First-principles data

Within r2SCAN+rVV10, CuAu-ordered In₀.₅Al₀.₅As is found to have an E_form of -0.47 eV per atom. Within r2SCAN+rVV10, stannite Cu₂GeS₄Zn is found to have a volume of 18.3 A^3/atom. Al₂GaTi (space group I4/mmm) was studied in r2SCAN, where its shear modulus of elasticity equals 92 GPa and its E-modulus equals 218 GPa. the (10-11) CaIrO₆Sr₃ surface (space group R-3c) was studied in r2SCAN, where its surface energy equals 1.26 J/m². the (103) Ag₂BaSn₂ surface (space group I4/mmm) was studied in r2SCAN, where its surface energy equals 0.58 J/m². Within r2SCAN+rVV10, CoAl6Ge2 (space group P-62m) is found to have an intraband plasma frequency for a-axis polarisation of 3.80 eV, a ħω_p,b of 3.80 eV, a plasma energy along the c direction of 6.64 eV and a maximum plasma frequency over all directions of 6.64 eV. BiSbSe₃ (space group Pnma) was studied in a photodiode's simulation (drift-diffusion, with HSE06's gap and carriers and r2SCAN's spectrum), where its photodiode 3 dB bandwidth equals 1.87 GHz, its bandwidth-efficiency product (BEP) equals 1.74 GHz, its J_sat equals 1262.8 A/cm² and its QE (λ = 980 nm) equals 93 %. Within r2SCAN, from the Fermi surface, Cu₂GaHf (space group Fm-3m) is found to have a mean plasma energy ħω_p of 5.97 eV. YPtSb (space group F-43m) (temperature: 300, mass of: Pt, mass: 58.7) was studied in Boltzmann equation in r2SCAN, with Pt's mass set to 58.7, where its off-diagonal share of the phonon thermal conductivity at 300 K from r2SCAN Boltzmann transport with one atomic species assigned a different mass equals 0.75 %, its four-phonon scattering fraction for heat-carrying modes at 300 K from the Boltzmann transport equation with r2SCAN and an altered atomic mass for one element equals 7.8 %, its κ-weighted median phonon MFP at 300 K with mass substitution on one element (Boltzmann transport, r2SCAN meta-GGA) equals 34.2 nm, its r2SCAN phonon thermal conductivity in the a direction at 300 K from Boltzmann transport theory with one element's mass artificially altered equals 8.13 W/(m·K), its b-axis lattice thermal conductivity at 300 K (BTE, r2SCAN) with the atomic mass of one element changed equals 8.13 W/(m·K) and its r²SCAN Boltzmann transport lattice thermal conductivity κ_lat along c at 300 K with an artificial mass for one element equals 8.13 W/(m·K). Within HSE06, H₆MgSr₂ (space group P-3m1) is found to have a computed minimum direct band gap of 4.15 eV. Within linear response in r2SCAN, InZr (space group P4/mmm) is found to have an electron-phonon mass enhancement parameter λ of 0.34. Within the Bethe-Salpeter equation for an X-ray absorption spectrum (on r2SCAN's bands), Sc2Ti2O7 (space group C2/c) (element: O) (remark: at one of O's 7 sites) is found to have a X-ray absorption cross section at the first maximum of the oxygen K edge from the Bethe–Salpeter equation of 1.46 Mb. Within r2SCAN, Ga₅Pt₃Y₂ (space group Cmc2₁) is found to have a bulk modulus of 124 GPa. ordered ZnSe₀.₂S₀.₈ (space group I-4m2) was studied in r2SCANh, where its static εr equals 8.4. the (100) BPSi₂ surface (space group Pna2₁) was studied in r2SCAN, where its surface energy equals 1.49 J/m². Within r2SCAN, the (11-20) surface of Lu3Al (space group P63/mmc) is found to have a surface energy of 1.32 J/m². CLa (space group I4/mmm) was studied in r2SCAN, where its mass density equals 6.13 g/cc, its energy above the convex hull of competing phases equals 533 meV per atom, its cohesive energy equals 5.53 eV per atom and its total DOS at the Fermi energy equals 0.67 per eV per atom. Within a photodiode's simulation (drift-diffusion, with HSE06's gap and AMSET on r2SCAN's bands), RhSSb (space group P2₁3) is found to have a photodiode 3 dB bandwidth of 6.67 GHz, a bandwidth-efficiency product (BEP) of 6.67 GHz, a J_sat of 553.7 A/cm² and a QE (λ = 355 nm) of 100 %. NiAs-type NiTe (space group P6₃/mmc) was studied in r2SCAN (remark: the magnetic order is undecided), where its site magnetic moment (max.) equals 0.46 μ_B, its magnetization equals 0.00 T, its abs((N_↑ − N_↓)/(N_↑ + N_↓)) at EF equals 0.00 % and its energy of the lowest non-ferromagnetic order relative to the ferromagnetic state equals -2.5 meV per magnetic atom. Within r2SCAN+rVV10, La4BiTe7 (space group P-42m) is found to have a bulk modulus of 59 GPa. Within PBEsol+U, on the structure from r2SCAN+U, Mn₂O₅V (space group C2/c) is found to have a high-frequency dielectric constant of 6.70. The (100) surface of DyFe5B2 (space group Immm) was studied in r2SCAN, where its E_vac − EF equals 3.75 eV. the (010) Al₃Zr₂ surface (space group Fdd2) was studied in r2SCAN, where its E_vac − EF equals 3.84 eV. As₂Ba₃P (space group P-62m) (temperature: 300, mass of: P, mass: 300.0) was studied in Boltzmann equation in r2SCAN, with P's mass set to 300, where its off-diagonal share of the phonon thermal conductivity at 300 K from r2SCAN Boltzmann transport with one atomic species assigned a different mass equals 5.91 %, its four-phonon scattering fraction for heat-carrying modes at 300 K from the Boltzmann transport equation with r2SCAN and an altered atomic mass for one element equals 5.1 %, its κ-weighted median phonon MFP at 300 K with mass substitution on one element (Boltzmann transport, r2SCAN meta-GGA) equals 32.4 nm, its r2SCAN phonon thermal conductivity in the a direction at 300 K from Boltzmann transport theory with one element's mass artificially altered equals 1.33 W/(m·K), its b-axis lattice thermal conductivity at 300 K (BTE, r2SCAN) with the atomic mass of one element changed equals 1.33 W/(m·K) and its r²SCAN Boltzmann transport lattice thermal conductivity κ_lat along c at 300 K with an artificial mass for one element equals 1.45 W/(m·K).